Simulation summary

- trigonal La$_4$Te$_2$I$_3$ [P$\bar{3}$m1]: HSE06+D3 D$_{calc}$ 6.40 g/cm3, energy relative to the most stable decomposition products 60 meV atom⁻¹
- trigonal Sc$_3$Pt$_2$ [P$\bar{3}$m1]: r2SCAN+rVV10 D$_{calc}$ 8.68 g/cm3, energy relative to the most stable decomposition products 8 meV atom⁻¹, cohesive energy 6.10 eV/atom, Fermi-level density of states 0.49 per eV per atom
- tetragonal AgMg$_2$GaSe$_4$ [I$\bar{4}$2m]: r2SCAN+rVV10 D$_{calc}$ 4.46 g/cm3, energy relative to the most stable decomposition products 17 meV atom⁻¹, cohesive energy 3.56 eV/atom
- orthorhombic MgCd$_2$Se$_3$ [Imm2]: r2SCAN+rVV10 D$_{calc}$ 4.88 g/cm3, energy relative to the most stable decomposition products 8 meV atom⁻¹, cohesive energy 3.06 eV/atom
- cubic NbMn [Pm$\bar{3}$m]: r2SCAN D$_{calc}$ 8.64 g/cm3, energy relative to the most stable decomposition products 49 meV atom⁻¹, cohesive energy 4.81 eV/atom, Fermi-level density of states 0.30 per eV per atom
- trigonal Sc$_2$TaC$_2$ [P$\bar{3}$m1]: r2SCAN D$_{calc}$ 6.79 g/cm3, energy relative to the most stable decomposition products -56 meV atom⁻¹, cohesive energy 7.01 eV/atom, Fermi-level density of states 0.29 per eV per atom
- trigonal Ta$_4$CN [P$\bar{3}$m1]: r2SCAN D$_{calc}$ 15.28 g/cm3, energy relative to the most stable decomposition products 58 meV atom⁻¹, cohesive energy 8.19 eV/atom, Fermi-level density of states 0.38 per eV per atom
- trigonal CaAu$_6$Bi$_2$ [P3m1]: r2SCAN D$_{calc}$ 14.14 g/cm3, energy relative to the most stable decomposition products 28 meV atom⁻¹, cohesive energy 3.29 eV/atom, Fermi-level density of states 0.29 per eV per atom
- orthorhombic CdSiAsP [I2$_1$2$_1$2$_1$]: r2SCAN D$_{calc}$ 4.54 g/cm3, energy relative to the most stable decomposition products 6 meV atom⁻¹, cohesive energy 3.24 eV/atom
- rhombohedral TaMo$_2$C$_2$ [R$\bar{3}$m]: r2SCAN D$_{calc}$ 11.03 g/cm3, energy relative to the most stable decomposition products 66 meV atom⁻¹, cohesive energy 7.18 eV/atom, Fermi-level density of states 0.44 per eV per atom
- tetragonal TiV$_3$ [P4/nmm]: r2SCAN D$_{calc}$ 5.66 g/cm3, energy relative to the most stable decomposition products 25 meV atom⁻¹, cohesive energy 4.66 eV/atom, Fermi-level density of states 1.22 per eV per atom
- α-tin monosulfide [Pnma]: optB88-vdW D$_{calc}$ 4.94 g/cm3, energy relative to the most stable decomposition products -128 meV atom⁻¹; vs measured: density = 5.22 g/cm³ (orthorhombic, 298 K)
- tetragonal Mg$_4$Zr$_3$ [I4/mmm]: r2SCAN D$_{calc}$ 3.90 g/cm3, energy relative to the most stable decomposition products 11 meV atom⁻¹, cohesive energy 3.43 eV/atom, Fermi-level density of states 0.61 per eV per atom
- hexagonal Y$_3$GeN$_2$ [P6$_3$/mmc]: r2SCAN+D4 D$_{calc}$ 5.81 g/cm3, energy relative to the most stable decomposition products 105 meV atom⁻¹, Fermi-level density of states 0.17 per eV per atom
- tetragonal BaLa$_2$MnS$_5$ [I4/mcm]: r2SCAN D$_{calc}$ 4.71 g/cm3, energy relative to the most stable decomposition products -16 meV atom⁻¹, cohesive energy 5.31 eV/atom
- monoclinic Zn$_2$Al$_2$S$_5$ [P2$_1$]: r2SCAN D$_{calc}$ 3.06 g/cm3, energy relative to the most stable decomposition products 15 meV atom⁻¹, cohesive energy 3.91 eV/atom
- orthorhombic InSb$_3$S$_6$ [Cmc2$_1$]: r2SCAN+rVV10 D$_{calc}$ 4.28 g/cm3, energy relative to the most stable decomposition products 107 meV atom⁻¹, cohesive energy 3.28 eV/atom
- orthorhombic Na$_2$Zn$_2$Si$_2$O$_7$ [Ama2]: r2SCAN D$_{calc}$ 3.59 g/cm3, energy relative to the most stable decomposition products -5 meV atom⁻¹, cohesive energy 5.05 eV/atom
- La2ScAl3 [R-3m]: r2SCAN D$_{calc}$ 4.58 g/cm3, energy relative to the most stable decomposition products 7 meV atom⁻¹, Fermi-level density of states 0.46 per eV per atom
- orthorhombic ordered Cd$_{0.2}$Zn$_{0.8}$Te$_{0.8}$S$_{0.2}$ [Imm2]: r2SCAN+rVV10 D$_{calc}$ 5.56 g/cm3, energy relative to the most stable decomposition products 28 meV atom⁻¹, cohesive energy 2.71 eV/atom
- monoclinic PdSnSe$_3$ [C2/m]: r2SCAN+rVV10 D$_{calc}$ 5.80 g/cm3, energy relative to the most stable decomposition products 46 meV atom⁻¹, cohesive energy 3.58 eV/atom
- monoclinic Nb$_2$V$_3$Si$_4$ [P2$_1$/c]: r2SCAN D$_{calc}$ 5.97 g/cm3, energy relative to the most stable decomposition products -8 meV atom⁻¹, cohesive energy 5.71 eV/atom, Fermi-level density of states 0.69 per eV per atom
- cubic ScNi$_2$Al [Fm$\bar{3}$m]: PBEsol D$_{calc}$ 5.88 g/cm3, energy relative to the most stable decomposition products -6 meV atom⁻¹, Fermi-level density of states 0.56 per eV per atom
- hexagonal CaPd$_2$Al [P6$_3$/mmc]: r2SCAN D$_{calc}$ 5.97 g/cm3, energy relative to the most stable decomposition products 50 meV atom⁻¹, cohesive energy 4.27 eV/atom, Fermi-level density of states 0.39 per eV per atom
- Ac4Ir2Cl [R-3m]: r2SCAN+D4 D$_{calc}$ 9.26 g/cm3, energy relative to the most stable decomposition products 13 meV atom⁻¹, Fermi-level density of states 0.55 per eV per atom
- orthorhombic Ni$_5$SnAs$_2$ [Immm]: r2SCAN D$_{calc}$ 8.70 g/cm3, energy relative to the most stable decomposition products 34 meV atom⁻¹, cohesive energy 4.23 eV/atom, Fermi-level density of states 0.64 per eV per atom
- Ta3SiN2 [P63/mmc]: r2SCAN D$_{calc}$ 13.41 g/cm3, energy relative to the most stable decomposition products 415 meV atom⁻¹, cohesive energy 7.05 eV/atom, Fermi-level density of states 0.45 per eV per atom
- tetragonal RuCu$_2$Zn$_5$ [I4/mmm]: r2SCAN D$_{calc}$ 8.91 g/cm3, energy relative to the most stable decomposition products 6 meV atom⁻¹, cohesive energy 2.82 eV/atom, Fermi-level density of states 0.31 per eV per atom
- TiSe2 [Fd-3m]: r2SCAN+rVV10 D$_{calc}$ 5.16 g/cm3, energy relative to the most stable decomposition products 20 meV atom⁻¹, cohesive energy 4.72 eV/atom, Fermi-level density of states 0.05 per eV per atom; vs measured: TiSe2 (P-3m1): cohesive energy = 4.49 eV per atom (heats of formation); TiSe2 (hexagonal, P-3m1): density = 5.26 g/cm³
- hexagonal Y$_{12}$Fe$_5$C$_{15}$ [P$\bar{6}$2m]: r2SCAN D$_{calc}$ 5.29 g/cm3, energy relative to the most stable decomposition products -6 meV atom⁻¹, cohesive energy 6.25 eV/atom, Fermi-level density of states 0.27 per eV per atom
- rhombohedral Mn$_3$Fe$_2$ [R$\bar{3}$m]: r2SCAN D$_{calc}$ 6.80 g/cm3, energy relative to the most stable decomposition products 157 meV atom⁻¹, cohesive energy 3.65 eV/atom, Fermi-level density of states 0.74 per eV per atom
- monoclinic Ho$_3$Pt$_4$Al$_7$ [C2/m]: r2SCAN D$_{calc}$ 9.65 g/cm3, energy relative to the most stable decomposition products 30 meV atom⁻¹, Fermi-level density of states 0.43 per eV per atom